1. Rb3K3HgF8 (space group R-3m): r²SCAN (remark: without LO-TO splitting) ω_max(Γ) 340 cm-1
2. CsSbO2 (space group C2/c): r²SCAN vibrational Helmholtz free energy at 50 K 44 meV atom⁻¹, vibrational Helmholtz free energy at 100 K 39 meV atom⁻¹, vibrational Helmholtz free energy at 200 K 17 meV atom⁻¹, vibrational Helmholtz free energy at 298 K -13 meV atom⁻¹, vibrational Helmholtz free energy at 600 K -145 meV atom⁻¹, vibrational Helmholtz free energy at 1000 K -377 meV atom⁻¹
3. TiMnNiAl (space group F-43m), at 600 K: r²SCAN cutoff frequency for 50% of the phonon heat transport 157 cm-1, cutoff frequency for 90% of the phonon heat transport 262 cm-1
4. SrCl2·2H2O (space group C2/c): r2SCAN+rVV10 Sr root mean square displacement (1D RMSD) at 0 K 0.049 angstrom, O root mean square displacement (1D RMSD) at 0 K 0.073 angstrom, H root mean square displacement (1D RMSD) at 0 K 0.148 angstrom, Cl root mean square displacement (1D RMSD) at 0 K 0.062 angstrom